PBEsol predicts that the Pt2Ni5Ga2(110) surface (space group #12) (13.5 Å thick film) has an electronic density of states near the Fermi level (within about 0.2 eV) of 1.286 states/eV per atom.